Calculated properties

SiO<sub>2</sub> (amorphous, 4.1 surface F per nm²), (cyclopentadienyl)tris(dimethylamido)hafnium adsorbed, A = 1.45 nm², P = 10 Pa | transition-state theory on rev-vdW-DF2//r²SCAN+rVV10 (remark: not checked against measurements; one patch of a glass that a learned potential made; the slab has a lower form) | log10 of the equilibrium site occupancy (fraction of sites) by the intact molecule at 250 °C, neglecting reactions -13.1
amorphous Si<sub>3</sub>N<sub>4</sub> surface with 4.3 NH<sub>2</sub> nm⁻² and 4.3 NH nm⁻², MoOF4 adsorbed, A = 1.16 nm², P = 10 Pa | transition-state theory on HSE06-D3(BJ)//r²SCAN+rVV10 (remark: not checked against measurements; an electron probably moves on adsorption; one patch of a glass that a learned potential made; the slab has a lower form) | log10 of the equilibrium site occupancy (fraction of sites) by the intact molecule at 250 °C, neglecting reactions 0.0
clean (0001) facet of Ru, tricarbonyl(trimethylenemethane)ruthenium adsorbed on a full inhibitor layer of ethanethiol (bound by EtSH → C2H5S* + ½ H2; 6.3 per nm²), A = 1.57 nm², P = 10 Pa | transition-state theory on rev-vdW-DF2//r²SCAN+rVV10 (remark: not checked against measurements; with estimated vibrations) | log10 of the equilibrium site occupancy (fraction of sites) by the intact molecule at 250 °C, neglecting reactions -11.8
amorphous Al<sub>2</sub>O<sub>3</sub> surface with an OH density of 7.2 nm⁻², MoO2Cl2 adsorbed on a full inhibitor layer of HCOOH (bound by HCOOH + OH* → CHO2* + H2O; 4.5 per nm²), A = 1.11 nm², P = 10 Pa | transition-state theory on HSE06-D3(BJ)//r²SCAN+rVV10 (remark: not checked against measurements; one patch of a glass that a learned potential made; the slab has a lower form; with estimated vibrations) | log10 of the equilibrium site occupancy (fraction of sites) by the intact molecule at 400 °C, neglecting reactions -5.7
amorphous HfO<sub>2</sub> surface with an OH density of 6.7 nm⁻², HfCl4 adsorbed on a full inhibitor layer of bis(dimethylamino)dimethylsilane (bound by SiMe2(NMe2)2 + H* → SiC4H12N* + C2H7N; 1.7 per nm²), less one molecule per cell,, A = 1.19 nm², P = 10 Pa | transition-state theory on HSE06-D3(BJ)//r²SCAN+rVV10 (remark: not checked against measurements; one patch of a glass that a learned potential made; with estimated vibrations) | log10 of the equilibrium site occupancy (fraction of sites) by the intact molecule at 250 °C, neglecting reactions 0.0
clean (111) facet of Cu, methoxo(methyl)bis(methylcyclopentadienyl)hafnium adsorbed on a full inhibitor layer of pyridine (bound by pyridine → C5H4N* + ½ H2; 4.7 per nm²), less one molecule per cell,, A = 1.48 nm², P = 10 Pa | transition-state theory on optB88-vdW//r²SCAN+rVV10 (remark: not checked against measurements; with estimated vibrations) | log10 of the equilibrium site occupancy (fraction of sites) by the intact molecule at 250 °C, neglecting reactions -4.0
clean (110) facet of W, Mo(CO)6 adsorbed on a full inhibitor layer of pyridine (bound by pyridine → C5H4N* + ½ H2; 4.7 per nm²), less one molecule per cell,, A = 1.48 nm², P = 10 Pa | transition-state theory on optB88-vdW//r²SCAN+rVV10 (remark: not checked against measurements; with estimated vibrations) | log10 of the equilibrium site occupancy (fraction of sites) by the intact molecule at 250 °C, neglecting reactions -5.5
bare TiN(100), (2,4-dimethylpentadienyl)(ethylcyclopentadienyl)ruthenium adsorbed on a full inhibitor layer of acetylacetone (enol) (bound by Hacac → C5H7O2* + ½ H2; 3.4 per nm²), 1.78 nm² cell, gas at 10 Pa | transition-state theory on optB88-vdW//r²SCAN+rVV10 (remark: not checked against measurements; its electronic state is in doubt; with estimated vibrations) | log10 of the equilibrium site occupancy (fraction of sites) by the intact molecule at 250 °C, neglecting reactions -8.6
clean (110) facet of Mo, bis(ethylcyclopentadienyl)ruthenium adsorbed on a full inhibitor layer of aniline (bound by aniline → C6H6N* + ½ H2; 2.6 per nm²), less one molecule per cell,, A = 1.54 nm², P = 10 Pa | transition-state theory on rev-vdW-DF2//r²SCAN+rVV10 (remark: not checked against measurements; with estimated vibrations) | log10 of the equilibrium site occupancy (fraction of sites) by the intact molecule at 250 °C, neglecting reactions -4.8